DFT results

[r2SCAN meta-GGA] Ti3FeN (space group Pm-3m): density = 5.25 g/cm3, formation energy ΔEcp relative to the most competing phases = 130 meV/atom, energy of cohesion = 5.54 eV per atom, electronic density of states at the Fermi level N(EF) = 0.51 per eV per atom
[r2SCAN meta-GGA] VSi2N4 (space group P6_3/mmc): formation energy = -1.2 eV per atom
[r2SCAN meta-GGA] Co7Ge2 (space group C2/m): maximum on-site magnetic moment = 1.86 μB, magnetization = 1.36 T, unsigned degree of spin polarisation at EF = 63 %, energy by which FM order is favored over the best competing order = 86 meV per magnetic atom
[r2SCAN meta-GGA] Ba2RuO6 (space group Cm): formation energy = -1.9 eV per atom
[r2SCAN meta-GGA] Ga7B3 (space group C2/m): density = 5.17 g/cm3, formation energy ΔEcp relative to the most competing phases = 78 meV/atom, energy of cohesion = 3.77 eV per atom, electronic density of states at the Fermi level N(EF) = 0.16 per eV per atom
[r2SCAN meta-GGA] TmCrGe (space group Amm2) (remark: 4f moments left out): net magnetic moment μ = 0.0 μB per atom
[r2SCAN meta-GGA] CaCuZnMnSe4 (space group R3m): density = 4.97 g/cm3, formation energy ΔEcp relative to the most competing phases = 52 meV/atom, energy of cohesion = 3.63 eV per atom, electronic density of states at the Fermi level N(EF) = 0.39 per eV per atom
[r2SCAN meta-GGA] ScHf3N5 (space group Pbam): net magnetic moment μ = 0.0 μB per atom